Simulation summary

crystal & symmetry & system & theory & remark & result \\
\hline
monoclinic Ga$_{6}$Se$_{5}$S & Cm, No. 8 & nanosheet, 2-layer stack & r2SCAN+D3(BJ) & - & average distance from each atom to its closest neighbor 2.418 Å; thickness between the outermost atoms 12.79 Å; mean spacing of neighbouring layers 7.992 Å \\
trigonal PtRhCa$_{6}$ & P$\bar{3}$1c, No. 163 & - & DFT-r2SCAN & - & a-axis length 6.846 Å; unit-cell parameter c 13.36 Å \\
tetragonal GaCu$_{2}$AgS$_{4}$ & I$\bar{4}$2m, No. 121 & chlorine-for-sulfur substitution, site fraction 1/16 & DFT-r2SCAN & - & substitutional energy -0.83 eV \\
monoclinic Mo$_{2}$W$_{3}$TaN$_{6}$ & Cm, No. 8 & - & DFT-PBEsol & - & density of states within about 0.4 eV of the Fermi energy 0.476 states/eV per atom \\
Ag2CuInS4 & I-4 & neutral Ag vacancy (site 2 of 2), 32-atom cell & DFT-PBEsol & - & density of states within about 0.4 eV of the Fermi energy 0.664 states/eV per atom \\
orthorhombic Ga$_{2}$IrLa$_{5}$ & Pbam, No. 55 & (100) slab, film 11.9 angstroms in thickness & DFT-PBEsol & - & work function 2.58 eV \\
monoclinic La$_{6}$C$_{2}$N & C2/m, No. 12 & (010) slab, film 7.3 angstroms in thickness & DFT-HSE06 & - & density of states within about 0.2 eV of the Fermi energy 0.595 states/eV per atom \\
rhombohedral ordered Cd$_{0.25}$Hg$_{0.75}$Te & R3m, No. 160 & neutral interstitial hydrogen atom, 32-atom supercell, referenced to the pure elements & PBEsol+D3 & doubtful: it includes the strain energy of another functional's geometry & E$_{f}$ 1.13 eV \\
Ga2Al2NP3 & Cm & (010) surface, 9.1 Å film & DFT-r2SCAN & doubtful: the cell isn't fully relaxed & electron affinity 4.20 eV \\
ScV3B8 & P6/mmm & neutral B vacancy (site 1 of 2), 48-atom cell & DFT-PBEsol & - & density of states within about 0.4 eV of the Fermi energy 0.304 states/eV per atom \\
monoclinic TaLaN$_{2}$O & P2$_{1}$/m, No. 11 & (010) slab, film 3.9 angstroms in thickness & DFT-PBEsol & - & E$_{vac}$ − E$_{VBM}$ 4.24 eV \\
cubic Ta$_{4}$Ba$_{3}$O$_{12}$ & Im$\bar{3}$m, No. 229 & niobium-for-tantalum substitution, site fraction 1/8 & HISS & - & density of states within about 0.4 eV of the Fermi energy 0.151 states/eV per atom \\
InGaBAs3 & Imm2 & Al substituting for In, 1 in 5 & r2SCAN+rVV10 & - & computed largest E$_{g}$ near the Fermi energy 0.461 eV; computed E$_{LUMO}$ − E$_{HOMO}$ 0.461 eV \\
tetragonal TiZn$_{2}$O$_{4}$ & P4$_{3}$22, No. 95 & vanadium-for-titanium substitution, site fraction 1/4 & PBEsol+U & - & total spin moment m$_{s}$ of the cell 1 Bohr magnetons; largest atomic spin magnetic moment 0.994 Bohr magnetons \\
tetragonal In$_{4}$Pd$_{4}$Mg$_{5}$ & I4/m, No. 87 & (101) slab, film 9.9 angstroms in thickness & DFT-HSE06 & - & computed band gap 0.00 eV \\
monoclinic ScYN$_{2}$ & C2/m, No. 12 & - & evGW@r2SCAN & - & computed largest E$_{g}$ near the Fermi energy 0.682 eV; computed E$_{LUMO}$ − E$_{HOMO}$ 0.682 eV \\